Calculated properties

Task: estimate the r²SCAN+D4 result for trigonal PtHf2Se4S2 [P-3m1].
Answer: ΔHf -1.27 eV/atom

Task: estimate the r²SCAN+rVV10 result for rhombohedral BaSrO2 [R-3m].
Answer: ΔHf -2.91 eV/atom

Task: estimate the r²SCAN+rVV10 result for TlSrBiCl6 [P3].
Answer: ΔHf -1.80 eV/atom

Q: What does r²SCAN+rVV10 give for TlAg3Se2 [C2/m]?
A: The ΔHf is -0.21 eV/atom.
As measured, TlAg3Se2 (phase not stated) has a formation enthalpy of -113.5 kJ/mol, or -0.1961 eV/atom (298 K, EMF).